HSEsol+SOC gives In1 Ir2 Si1 Sr2 (#99) a density of states within about 0.2 eV of the Fermi energy of 0.386 states/eV per atom.